Simulation summary

1. NaMgAl₁₃Te₂₀ (P1): r2SCAN+rVV10 calculated minimum direct band gap 1.95 eV
2. La₃BN₃ (P4/mmm): GGA-PBEsol shear modulus of elasticity 62 GPa, Young's modulus E 160 GPa